DFT results

Formula & Symmetry & System & experimental value & Method & Remark & Work function Φ [eV] \\
\hline
orthorhombic PtSi & Pnma & (010) surface, 5.4 Å film & PtSi (Pnma): work function = 4.97 eV & RPBE & - & 4.75 \\
(11$\bar{2}$0)-oriented MoRu surface & P$\bar{6}$m2, No. 187 & 8.2 Å thick film & - & optB88-vdW & - & 4.21 \\
FeNi & - & thin (001)-oriented layer, ~9 Å thick ({10-10} of the parent hexagonal lattice), outermost Fe replaced by Mn & - & PBEsol & - & 4.61 \\
(11$\bar{2}$0)-oriented C$_{2}$GeSn surface & R3m, No. 160 & 6.8 Å thick film & - & WC & - & 4.27 \\
(001)-oriented iron diantimonide surface & Pnnm, No. 58 & 6.2 Å thick film & - & PBEsol & doubtful & 4.34 \\
(110)-oriented tungsten surface & Im$\bar{3}$m, No. 229 & 4.5 Å thick film & work function = 5.14 eV ((110) face, approximate effective value, recrystallized wire, surface ionization of Na) & LDA+SOC & - & 4.86 \\
(11$\bar{2}$0)-oriented C$_{2}$HfNb surface & R$\bar{3}$m, No. 166 & 8.0 Å thick film & - & PBEsol & - & 3.74 \\
iron & - & thin (001)-oriented layer, ≈9 Å thick, Fe → Cu substitution at the outermost Fe sites & - & PBE & - & 4.43 \\